HSE06 predicts that rhombohedral K₅AgAs₂ (R3̄m, no. 166) has an electron effective mass of 0.20 m_e.

r2SCAN predicts that orthorhombic Cd₃HgS₄ (Amm2, no. 38) (under biaxial strain of +0.75% in the (010) plane) has an electron effective mass of 0.13 m_e.

PBEsol+D3 gives tetragonal Mg₄BiSe₂Cl (I4/mmm, no. 139) an electron effective mass of 0.29 m_e.

PBEsol gives rhombohedral HgB₂GeO₆ (R3̄, no. 148) (under biaxial strain of -2.25% in the (112̄0) plane) an electron effective mass of 0.48 m_e.